First-principles data

HSE06-D3(BJ)//r²SCAN+rVV10 run on hydroxylated (101) surface of α-cristobalite SiO2, 4.9 OH nm⁻², all single silanols, reaction O-Hf(NEtMe)3* + HCOOH → O-Hf(NEtMe)2(O2CH)* + HNEtMe (co-reactant's ligand exchange; following O-H* + Hf(NEtMe)4 → O-Hf(NEtMe)3* + HNEtMe; the grafted Hf is bonded to one O and one OH of the surface), 1.63 nm² simulation cell (remark: r2SCAN+rVV10 missed its lab check on barriers; a higher saddle may lie on the way; a lower path may exist; the saddle may be that of another motion) finished: activation energy from the adsorbed state = 0.54 eV, apparent barrier referenced to separated reactants = -0.16 eV
HSE06-D3(BJ)//r²SCAN+rVV10 run on hydrogen-passivated silicon (110) surface outside the reaction site, reaction SiH2Cl2(g) → SiH2Cl* + Cl* (dissociative adsorption) at two bonded surface atoms (bare Si and bare Si), 1.25 nm² simulation cell (remark: r2SCAN+rVV10 missed its lab check on barriers) finished: activation energy from the adsorbed state = 0.03 eV, apparent barrier referenced to separated reactants = -0.50 eV, backward reaction barrier = 1.96 eV, overall energy barrier (largest rise from any state to a later one) = 0.03 eV